{"formula": "CdZnSSe", "sg": "R3m, no. 160", "xc": "DFT (LDA)", "remark": "without LO-TO splitting", "highest-frequency Γ mode without LO–TO splitting [cm^-1]": 314}
{"formula": "NiAgPd₃Al", "sg": "P-6m2, no. 187", "xc": "EAM (force field)", "remark": "without LO-TO splitting", "highest-frequency Γ mode without LO–TO splitting [cm^-1]": 266}
{"formula": "RbMgBiCl6", "sg": "P312", "xc": "MACE-MPA-0 (machine-learned potential)", "remark": "without LO-TO splitting", "highest-frequency Γ mode without LO–TO splitting [cm^-1]": 267}
{"formula": "CdHg₄Se₅", "sg": "I-4, no. 82", "xc": "vdW-DF2", "remark": "without LO-TO splitting", "highest-frequency Γ mode without LO–TO splitting [cm^-1]": 156}
{"formula": "Li₂PdBr₆", "sg": "R-3, no. 148", "xc": "rev-vdW-DF2", "remark": "without LO-TO splitting", "highest-frequency Γ mode without LO–TO splitting [cm^-1]": 274}
{"formula": "ZrGe₃", "sg": "Cmcm, no. 63", "xc": "hybrid DFT (HSE06)", "remark": "without LO-TO splitting", "highest-frequency Γ mode without LO–TO splitting [cm^-1]": 275}
{"formula": "CdBe3Se2Te2", "sg": "R3m", "xc": "MACE-MPA-0 (machine-learned potential)", "remark": "without LO-TO splitting", "highest-frequency Γ mode without LO–TO splitting [cm^-1]": 542}
{"formula": "In₃GaAs₃Sb", "sg": "Amm2, no. 38", "xc": "hybrid DFT (HSE06)", "remark": "without LO-TO splitting", "highest-frequency Γ mode without LO–TO splitting [cm^-1]": 235}
{"formula": "Zr4C2AsSe", "sg": "P-6m2", "xc": "MACE-MPA-0 (machine-learned potential)", "remark": "without LO-TO splitting", "highest-frequency Γ mode without LO–TO splitting [cm^-1]": 420}
{"formula": "C₁₀Br₈", "sg": "P2₁/c, no. 14", "xc": "r2SCAN+D3(BJ)-ATM", "remark": "without LO-TO splitting", "highest-frequency Γ mode without LO–TO splitting [cm^-1]": 1529}
{"formula": "C₂H₆Cd", "sg": "P2₁/c, no. 14", "case": "under 6 GPa pressure", "xc": "rVV10", "remark": "without LO-TO splitting", "highest-frequency Γ mode without LO–TO splitting [cm^-1]": 3135}
{"formula": "Sc₄AuNi₂Zn", "sg": "R-3m, no. 166", "xc": "SevenNet-0 (machine-learned potential)", "remark": "without LO-TO splitting", "highest-frequency Γ mode without LO–TO splitting [cm^-1]": 192}